First-principles data

Calculations on AuIn2 (Fm-3m) with AM05 (remark: doubtful) yield a density of states within about 0.4 eV of the Fermi energy of 0.316 states/eV per atom. Calculations on TiPt4Se5Te5 (P3m1) with rVV10 yield a density of states within about 0.4 eV of the Fermi energy of 0.457 states/eV per atom, a degree of spin polarisation around E_F of 8.72 % and a max. atomic spin moment m_s of 0.197 Bohr magnetons. Calculations on V_{In}^{0} (6-fold site) in MgIn5Se8 (I-4m2) (28-atom supercell) with HSE06 yield a density of states within about 0.4 eV of the Fermi energy of 0.376 states/eV per atom. Calculations on V_{Y}^{0} in Y4Si3 (I-43d) (28-atom supercell) with BEEF-vdW yield a density of states within about 0.4 eV of the Fermi energy of 0.552 states/eV per atom. With SG4, we obtain for VW4CN4 (P3m1) a density of states within about 0.4 eV of the Fermi energy of 0.410 states/eV per atom. Calculations on Zn_{Al} in ZrCuAl2 (P4/mmm) (1 out of 16) with r²SCAN+D3(BJ)-ATM yield a density of states within about 0.4 eV of the Fermi energy of 0.399 states/eV per atom. Calculations on HfAuAg (P4/nmm) with r2SCAN yield a density of states within about 0.4 eV of the Fermi energy of 0.383 states/eV per atom. With HSE06, we obtain for V_{Sc}^{0} in Sc6O (P-31m) (28-atom supercell) a density of states within about 0.4 eV of the Fermi energy of 1.028 states/eV per atom. With HSE06, we obtain for V_{Ge}^{0} (site 1 of 2) in ordered PtGe0.5Si0.5 (Pmc21) (32-atom supercell) a density of states within about 0.4 eV of the Fermi energy of 0.206 states/eV per atom. Calculations on Ru_{Rh} in MnRhP (P31m) (1 out of 9) with AM05 yield a density of states within about 0.4 eV of the Fermi energy of 0.582 states/eV per atom, a degree of spin polarisation around E_F of -41.23 %, a net magnetic moment of the simulation cell (spin only) of 28.36 Bohr magnetons and a max. atomic spin moment m_s of 3.249 Bohr magnetons. With revTPSS, we obtain for V_{Ge}^{0} (site 5 of 5) in SnGe11 (C222) (24-atom supercell) a density of states within about 0.4 eV of the Fermi energy of 0.223 states/eV per atom. Calculations on Al_{Ga} in PdNiGa (P4/nmm) (1 out of 8) with HSE06 yield a density of states within about 0.4 eV of the Fermi energy of 0.365 states/eV per atom.